r2SCAN+rVV10 gives polar orthorhombic (Pca21) HfO2 with Ca on 6.25% of the cation sites and Ta on 12.5% of the cation sites (stress-free, one quasi-random Hf26Ta4Ca2O64 cell, uniform polarization reversal with oxygen crossing the cation planes, through Pbcm) a mean travel of the anions relative to the cations of 0.696 Å and an effective charge of an anion over its travel of -2.04 e.
PBEsol predicts that the band of the antisymmetric Si-C stretch of CH3 bonded to Si (mixed with the rock of CH3 bonded to Si; 2 modes per cell) at the reacting site after the step N-H* + SiMe3(NMe2) → N-SiMe3* + HNMe2 on (10-10) face of GaN whose topmost Ga atoms each carry one NH2 and whose topmost N atoms each carry one H (in-plane cell area of 1.0 nm²) (remark: not checked against measurements; another conformer than in r2SCAN+rVV10; the product may have lower forms) has an infrared intensity (per cell, field normal to the surface) of 1.9 km/mol.
r2SCAN+rVV10 gives cluster of 5 Pd atoms on freestanding single-layer MoS2 with one S vacancy per 16 top-layer S sites (most stable horizontal arrangement) (remark: the flat form isn't level) a shortest Pd-Pd distance within the cluster of 2.64 Å, a shortest distance to a surface S atom of 2.29 Å, a net Bader charge on the cluster of 0.18 e, a net Hirshfeld spin moment on the cluster of 0.0 μB and an adhesion energy against the free cluster frozen in this shape (positive if bound) of 8.30 eV.
harmonic transition-state theory on optB88-vdW//rev-vdW-DF2 gives the reaction Rh(EtCp)(chd)* → Rh(chd)* + (EtCp)* on Rh(111) precovered with 10.2 H per nm² (1.57 nm² cell, chd: 1,3-cyclohexadiene) (remark: the same calculation in rev-vdW-DF2 missed its lab check on clean surfaces' barriers; DFT didn't follow the whole path; the saddle is mainly another motion than the bond's breaking; may be too fast, as any rise to the separated fragments isn't counted) a log10 of the forward rate constant in s⁻¹ (200 °C) of 6.5, a log10 of the forward rate constant in s⁻¹ (300 °C) of 7.4 and a log10 of the forward rate constant in s⁻¹ (400 °C) of 8.1.
r2SCAN with HSE06 band edges gives a niobium-on-gallium substitution (Nb(Ga)) in Ga7AlAs8 in F-43m (chemically ordered alloy, 4a site, 4 As neighbors, mean bond length 2.46 Å) (remark: spin-orbit coupling matters here, and is left out; less sure for a partly filled d or f shell) a transition level above valence band (+1/0) of 0.36 eV and a transition level below conduction band (+1/0) of 1.13 eV.
PBEsol ΔSCF on r2SCAN geometries gives a magnesium–arsenic defect pair (Mg(Ga)–As(Ga)) in zinc-blende GaAs (charge -1, atom: As with 3 Ga at 2.41 to 2.42 Å and 1 Mg at 2.53 Å, 2.5 Å from the defect) (remark: such values missed their lab check; one k-point can split like atoms by about 0.3 eV) a core-level As 3d binding-energy shift (relative to the perfect crystal) of -0.58 eV.
r²SCAN predicts that Zn2SnO4 (P4122) doped to 3.1×10²¹ cm⁻³ with W on the Sn sublattice (25% of sites) (non-SOC calculation, ordered array of neutral impurities, host at its undoped r2SCAN lattice constants) (remark: the same calculation in HSE06 missed its lab check; dopant states pin the Fermi level, so the carrier count is an estimate) has a Fermi level above the valence band edge of 2.703 eV and a rise of the absorption edge of 0.686 eV.
r2SCAN+rVV10 gives SiMe4 adsorbed on bare bixbyite In2O3(111) (coverage 0.56 per nm², intact) a deformation energy of the surface of 0.01 eV, a deformation energy of the adsorbate of 0.02 eV, an interaction energy of the deformed adsorbate and surface of -0.76 eV and a nonlocal dispersion term of the adsorption energy of -0.38 eV.
PW6B95-D3(BJ)//ωB97X-D3(BJ) predicts that the reactant complex of the gas-phase abstraction Ru(dmbd)(CO)3 + F → Ru(CH3C(CH2)C(CH2)CH2)(CO)3 + HF (doublet; dmbd: 2,3-dimethylbutadiene) (remark: not checked against measurements) has an enthalpy at 298 K relative to the separated reactants of -192.6 kJ/mol.
r2SCAN on r2SCAN+rVV10 geometries predicts that the reaction Al-O + HF → Al-F + H-O of one molecule with one Al-O bond in MgAl2O4 in the amorphous state (one representative bond, r = 1.77 Å, attacked atom Al (neighbors O ×4), leaving atom O (neighbors Al ×1, Mg ×3, angles to the bond 104°/115°/128°)) (remark: the same calculation in r2SCAN+rVV10 missed its lab check on reaction energies; a learned potential made the glass; other bonds change too; the search is unsure in glasses with a metal; the molecule falls apart with no barrier; the attacked bond doesn't fully break) has a reaction energy (from the free gas and the empty glass, negative if favourable) of -0.29 eV.
HSE06-D3(BJ)//r2SCAN+rVV10 with a ωB97M-V cluster correction gives the etch step (*O)3Si(OH) + HF(g) → (*O)2SiF(OH) + *OH (HF breaking the Si-O back bond) on a-SiO2 slab carrying 1.4 free OH per nm² of surface (scission of the 1.66 Å bond at the Si with starting Si-O bonds of 1.62, 1.63, 1.65 and 1.66 Å, in-plane cell area 1.45 nm²) (remark: not checked against measurements; one patch of a glass that a learned potential made; one site of one small amorphous model; the surface is metastable, as it has a lower form) an adsorption energy before reaction (negative if bound) of -0.40 eV.
optB88-vdW on rev-vdW-DF2 geometries gives an ordered monolayer of the amine C4H11N (R-NH2 → RNH2*, R = butyl) on pristine (110) face of RuO2 (2.55 molecules/nm², 1 per cell) (remark: not checked against measurements; r2SCAN+rVV10's magnetism here may be an artefact; without spin, though the layer may be magnetic) a reaction energy per molecule (from the uncoated surface and the gas, negative if favourable) of -2.62 eV.
rev-vdW-DF2 predicts that CH3C(CH2)NC(CH2)NCH(CH2)CH2 on the Ni/Si-terminated NiSi(010) surface (b < a < c setting) has a net Bader charge on the adsorbate of -2.37 e, a work function change on adsorption (one adsorbate per 1.73 nm²) of -0.92 eV and a highest harmonic wavenumber of the adsorbate of 3161 cm-1.
LC-ωPBE-D3(BJ)/SMD//B3LYP-D4 with no outer waters predicts that the aqueous conversion of [Sn(HPO4)(OH)3(H2O)2]⁻ (octahedral, singlet, ligand bound by 1 phosphoryl O, protonated at phosphoryl O) to [Sn(H2PO4)(OH)4(H2O)]⁻ (octahedral, singlet, ligand bound by 1 phosphoryl O, protonated at phosphoryl O ×2) (balanced by liquid water; ligand, in any protonation state: phosphate) (remark: not checked against measurements) has a standard Gibbs energy change at 25 °C of -0.2 kJ/mol.
PBEsol gives the band of the W-F stretch of F bonded to W (one mode per cell) at the reacting site after the step WF4* → WF3* + F* (earlier: WF6 dissociates at its bond to F, then the fragment gives F to the face) on pristine Mo(110) slab (in-plane cell area of 1.1 nm²) (remark: not checked against measurements; the product may have lower forms) an infrared intensity (per cell, field normal to the surface) of 91 km/mol.
r²SCAN gives a Ga atom (bonded to 4 O; 2.31 Å from the defect) at interstitial H (charge -1; as a hydroxyl; nearest metals Ga at 2.3 Å, Zn at 2.5 Å, Zn at 3.0 Å, In at 3.2 Å and Zn at 3.4 Å) in amorphous In-Ga-Zn-O (In:Ga:Zn = 1:3:2) (remark: such values missed their lab check; a learned potential made the glass; metals trap two of the electrons, and in HSE06 such forms are almost never as stable as charge +1) a quadrupole coupling C_Q of ⁷¹Ga of 6.4 MHz and a field-gradient asymmetry η of 0.54.
PBE0-D3(BJ)//ωB97X-D3(BJ) predicts that gaseous MoBrCl3 (remark: the singlet is spin-contaminated, so the true gap may be twice this) has an energy of the singlet relative to the triplet of 35.0 kJ/mol.
r2SCAN+rVV10 gives the reaction O-Si(SiCl3)Cl2* + H2O → O-Si(SiCl3)Cl(OH)* + HCl (co-reactant's ligand exchange; following O-H* + Si2Cl6 → O-Si(SiCl3)Cl2* + HCl; the grafted Si is bonded to one O and two OH of the surface; SiCl3 = trichlorosilyl) on α-Al2O3(0001) bearing 15.3 bridging OH per nm² (hydroxylated) (in-plane supercell area of 1.37 nm²) a zero-point correction to the adsorption energy before reaction of 0.07 eV and a zero-point correction to the reaction energy (from the separated reactants to the separated products) of -0.04 eV.
r2SCAN+rVV10//rev-vdW-DF2 predicts that the reaction Sc(CH3NCH2)(N(CH3)2)* → Sc(N(CH3)2)* + CH3NCH2* on Sc/Si-terminated ScSi(010) (axes c < a < b) (remark: this method puts whole depositions too far uphill) has a reaction energy (each species adsorbed separately) of 1.78 eV.
r²SCAN gives a vacancy–lanthanum defect pair (V(O)–La(Hf)) in HfZrO4 in Pc (ferroelectric orthorhombic phase with alternating (001) planes of Hf and Zr, q = -1, at the O site neighboring 2 Hf at 2.04–2.13 Å and 1 Zr at 2.17 Å) (remark: the vacancy's electrons may be shared out unevenly) a Bader charge of O (mean over 2 atoms 3.0 Å from the defect's centre) of -1.34 e, a Bader charge of O (one atom 3.1 Å from the defect's centre) of -1.34 e, a Bader charge of O (one atom 3.3 Å from the defect's centre) of -1.36 e, a Bader charge of O (mean over 3 atoms 3.4 Å from the defect's centre) of -1.34 e, a Bader charge of Zr (one atom 3.4 Å from the defect's centre) of 2.63 e and a Bader charge of O (one atom 3.7 Å from the defect's centre) of -1.36 e.
HSE06 on r2SCAN geometries gives an O atom (bonded to 2 In and 2 Zn; 2.90 Å from the defect) at an O vacancy (charge 0; the missing O was bonded to 2 In and 2 Zn; nearest metals Zn at 1.5 Å, In at 1.9 Å, In at 2.3 Å, Zn at 2.3 Å and Zn at 3.5 Å) in amorphous In-Ga-Zn-O (In:Ga:Zn = 3:1:1) (remark: such values missed their lab check; a learned potential made the glass; it may ionize in a larger cell) a quadrupole coupling C_Q of ¹⁷O of 1.45 MHz.
HSE06 gives a nitrogen–hafnium defect pair (N(O)–Hf(Ga)) in β-Ga2O3 (ground-state configuration in each charge state) (remark: the pair may not be bound; the supercell may bias an open shell's anisotropy; not checked against measurements) a change in formation energy at a hydrostatic volume change of -1.5% (charge +1, Fermi level at the valence band top) of 174 meV, a change in formation energy at a hydrostatic volume change of +1.5% (charge +1, Fermi level at the valence band top) of -172 meV, a change in formation energy at -2% biaxial strain in the (001) plane (charge +1, Fermi level at the valence band top) of 414 meV, a change in formation energy at +2% biaxial strain in the (001) plane (charge +1, Fermi level at the valence band top) of -316 meV, a change in formation energy at -1% strain under uniaxial stress along [100] (charge +1, Fermi level at the valence band top) of 54 meV and a change in formation energy at +1% strain under uniaxial stress along [100] (charge +1, Fermi level at the valence band top) of -52 meV.
CCSD(T)//ωB97X-D3(BJ) gives the gas-phase dissociative electron attachment e⁻ + GeCl3(OMe) → GeCl2(OMe)⁻ + Cl (remark: not checked against measurements) a thermochemical threshold energy at 0 K of 0.41 eV.
r2SCAN on r2SCAN+rVV10 geometries gives a C atom (in CHO2; bonded to H and 2 O) of reacted HCOOH (split into CHO2 (on Ti) and H (on O)) on bare (110)-oriented surface of rutile-structured TiO2 (at a coverage of 0.87/nm²) (remark: other products may be lower; less sure, as electrons probably drifted into a level that the hole pulls down) a Bader charge of C (with the core hole, counting its charge) of 0.50 e and an adsorbate's gain of Bader electrons with the core hole (which overstates the charge transfer) of 0.36.